At the HSE06 hybrid DFT level, a Mn_Si center in 4H-SiC (4H polytype, charge 0, spin 3/2, on the hexagonal site of Si, about C3v symmetry, nucleus: C with 4 Si at 1.87 to 1.89 Å, 4.76 Å from the atom with the most spin, mean of 3 alike) (remark: may be spin-contaminated) shows a smallest-magnitude principal component of the carbon-13 HFC tensor of 1.50 MHz, an A(¹³C) principal value (second largest in magnitude) of 1.54 MHz, a principal ¹³C hyperfine coupling constant of largest magnitude of 2.44 MHz and a core contribution to A_iso(¹³C) of -0.08 MHz.